{"formula": "cubic Y2O3", "sg": "Ia-3", "case": "Al on Y's site next to Ge on Y's site, charge 0, spin 1/2, on the Y site with 6 O at a mean 2.28 Å and the Y site with 6 O at a mean 2.28 Å, about C1 symmetry, nucleus: O with 1 Ge at 1.82 Å and 2 Y at 2.25 to 2.32 Å, 1.82 Å from the atom with the most spin", "xc": "DFT-HSE06", "remark": "this charge is never the stable one", "N_p↑ − N_p↓ in the atom's PAW sphere [electrons]": 0.070}
{"formula": "monoclinic hafnia", "case": "zirconium-vacancy pair (Zr_Hf–V_O), charge +1, spin 1/2, on the O site with 3 Hf at a mean 2.08 Å, about C1 symmetry, nucleus: O with 4 Hf at 2.10 to 2.29 Å, 6.01 Å from the atom with the most spin", "xc": "DFT-HSE06", "N_p↑ − N_p↓ in the atom's PAW sphere [electrons]": 0.006}
{"formula": "α-quartz SiO2", "sg": "P3221", "case": "Al on Si's site next to interstitial Na, charge -1, spin 1/2, about C1 symmetry, nucleus: O with 2 Si at 1.59 to 1.73 Å and 1 Na at 2.43 Å, 1.73 Å from the atom with the most spin", "xc": "DFT-HSE06", "remark": "this charge is never the stable one", "N_p↑ − N_p↓ in the atom's PAW sphere [electrons]": 0.010}
{"formula": "wurtzite gallium nitride", "sg": "#186", "case": "rhodium incorporated on the gallium sublattice (Rh_Ga), charge 0, spin 1, about C3v symmetry, nucleus: N with 3 Ga at 1.92 to 1.95 Å and 1 Rh at 2.07 Å, 2.07 Å from the atom with the most spin, mean of 3 alike", "xc": "DFT-HSE06", "N_p↑ − N_p↓ in the atom's PAW sphere [electrons]": 0.111}
{"formula": "wurtzite aluminum nitride", "case": "lithium-zinc pair (Li_Al–Zn_Al), charge 0, spin 3/2, about Cs symmetry, nucleus: N with 3 Al at 1.86 to 1.87 Å and 1 Li at 2.02 Å, 3.29 Å from the atom with the most spin", "xc": "DFT-HSE06", "N_p↑ − N_p↓ in the atom's PAW sphere [electrons]": 0.129}
{"formula": "HfSiO4", "sg": "I41/amd", "case": "Al on Si's site next to Si on Hf's site, charge 0, spin 1/2, about C1 symmetry, nucleus: O with 1 Si at 1.78 Å and 1 Al at 1.87 Å, with the most spin", "xc": "DFT-HSE06", "remark": "a lower, rearranged state exists", "N_p↑ − N_p↓ in the atom's PAW sphere [electrons]": 0.441}
{"formula": "baddeleyite (zirconium dioxide)", "case": "iron incorporated on the zirconium sublattice (Fe_Zr), charge -2, spin 2, about C1 symmetry, nucleus: O with 2 Zr at 2.00 to 2.03 Å and 1 Fe at 2.15 Å, 2.15 Å from the atom with the most spin", "xc": "DFT-HSE06", "N_p↑ − N_p↓ in the atom's PAW sphere [electrons]": 0.033}
{"formula": "ordered Hf0.5Zr0.5O2", "sg": "#7", "case": "lanthanum-hydrogen pair (La_Zr–H_i), polar orthorhombic phase, Hf and Zr in alternate (001) planes, charge -1, spin 1/2, about C1 symmetry, nucleus: O with 2 Zr at 2.02 to 2.24 Å, 1 Hf at 2.09 Å and 1 H at 2.12 Å, 2.24 Å from the atom with the most spin", "xc": "DFT-HSE06", "remark": "this charge is never the stable one", "N_p↑ − N_p↓ in the atom's PAW sphere [electrons]": 0.007}
{"formula": "α-aluminum oxide", "sg": "#167", "case": "gallium-magnesium pair (Ga_Al–Mg_Al), charge 0, spin 1/2, about C1 symmetry, nucleus: O with 2 Al at 1.84 to 1.95 Å and 1 Mg at 2.02 Å, with the most spin", "xc": "DFT-HSE06", "N_p↑ − N_p↓ in the atom's PAW sphere [electrons]": 0.586}
{"formula": "rutile titanium dioxide", "case": "iridium incorporated on the titanium sublattice (Ir_Ti), charge +3, spin 1, about D2h symmetry, nucleus: O with 1 Ir at 1.88 Å and 2 Ti at 2.09 Å, 1.88 Å from the atom with the most spin, mean of 4 alike", "xc": "DFT-HSE06", "remark": "the ground state is unsure", "N_p↑ − N_p↓ in the atom's PAW sphere [electrons]": 0.229}
{"formula": "rock-salt magnesium oxide", "case": "nitrogen-vacancy pair (N_O–V_O), charge +2, spin 1/2, about C2 symmetry, nucleus: N with 6 Mg at 2.07 to 2.22 Å, part of the defect and with the most spin", "xc": "DFT-HSE06", "N_p↑ − N_p↓ in the atom's PAW sphere [electrons]": 0.513}
{"formula": "wurtzite zinc oxide", "sg": "#186", "case": "indium-nitrogen pair (In_Zn–N_O), charge +1, spin 1/2, about C1 symmetry, nucleus: O with 4 Zn at 1.97 to 1.99 Å, 3.14 Å from the atom with the most spin", "xc": "DFT-HSE06", "N_p↑ − N_p↓ in the atom's PAW sphere [electrons]": 0.030}
{"formula": "h-boron nitride", "case": "beryllium-carbon pair (Be_B–C_B), at the measured lattice, charge -1, spin 1/2, about Cs symmetry, nucleus: N with 1 C at 1.36 Å, 1 B at 1.41 Å and 1 Be at 1.56 Å, 1.36 Å from the atom with the most spin", "xc": "DFT-HSE06", "N_p↑ − N_p↓ in the atom's PAW sphere [electrons]": -0.001}